{"compound": "AlMg2Zn", "space_group": "P63/mmc, hexagonal", "method": "r2SCAN+SOC", "density of states within about 0.2 eV of the Fermi energy [states/eV per atom]": 0.327}
{"compound": "KRhTe2", "space_group": "P-3m1", "method": "PET-OMat-S (machine-learned potential)", "B0 [GPa]": 42}
{"compound": "Ga2InPd3Rh3Zn3", "space_group": "Cmm2, orthorhombic", "method": "DFT-PBEsol", "heat of formation [eV per atom]": -0.55}
{"compound": "Ag2Ti", "space_group": "P4/nmm, tetragonal", "method": "r2SCAN+rVV10", "volume [Å3/atom]": 17.0}
{"compound": "Hf2Na2O5", "space_group": "C2/m, monoclinic", "system": "uniaxially strained by -0.75% along [100]", "method": "DFT-r2SCAN", "volume [Å3/atom]": 16.3}
{"compound": "BiGa2P", "space_group": "P3m1, trigonal", "method": "DFT-r2SCAN", "volume [Å3/atom]": 25.7}
{"compound": "LiNbPtZn", "space_group": "F-43m, cubic", "method": "DFT-r2SCAN", "average κL at 300 K [W m-1 K-1]": 15.60, "average κL at 300 K (isotopically pure) [W m-1 K-1]": 16.39}
{"compound": "AuGaTe2", "space_group": "I-42d", "method": "PBEsol+U", "volume [Å3/atom]": 29.5}
{"compound": "L21 AlCu2Ti", "system": "uniaxially strained by -3% along [110]", "method": "EAM (force field)", "strain energy [meV per atom]": -5.673, "σ_uniaxial (tensile > 0) [GPa]": 2.030}
{"compound": "CuHg2InSe4", "space_group": "Cm, monoclinic", "method": "DFT-PBEsol", "B0 [GPa]": 53}
{"compound": "MnTa4", "space_group": "I4/m, tetragonal", "method": "DFT-PBEsol", "remark": "without LO-TO splitting", "highest-frequency Γ mode without LO–TO splitting [1/cm]": 229}
{"compound": "Al4GeHfO10", "space_group": "Amm2, orthorhombic", "system": "at p = 2.5 GPa", "method": "DFT-r2SCAN", "remark": "without LO-TO splitting", "highest-frequency Γ mode without LO–TO splitting [1/cm]": 908}